First-principles data

formula  space group  case  theory  result
MnCr2B4  Immm  -  PBEsol  N(E) within ~0.2 eV of E_F 0.642 states/eV per atom; spin polarisation in the vicinity of the Fermi level 1.13 %; maximum spin magnetic moment on a single atom 1.305 μ_B
CrGeO4  P-421m  on the lattice of MoGeO4  PBEsol  magnetization M 0.33 μB per atom